{"compound": "non-crystalline InGaZnO₄", "system": "O atom (neighbours Ga at 1.81 Å (which has 3 O), Zn at 1.99 Å (4 O), In at 2.16 Å (6 O); 1.86 Å from the defect) at an O vacancy (charge +1; the missing O was bonded to 2 Ga and 1 Zn; nearest metals Ga at 1.7 Å, Ga at 1.8 Å, Zn at 2.0 Å, In at 3.7 Å and Zn at 3.8 Å)", "method": "LAK on r2SCAN geometries", "remark": "not checked against measurements; a learned potential made the glass; this form is never the stable one in HSE06", "isotropic component of the ¹⁷O hyperfine tensor [MHz]": -108, "principal ¹⁷O HFCC (smallest in magnitude) [MHz]": -91.0, "¹⁷O hyperfine principal value (intermediate in magnitude) [MHz]": -93.0, "oxygen-17 principal hyperfine parameter A of largest magnitude [MHz]": -139}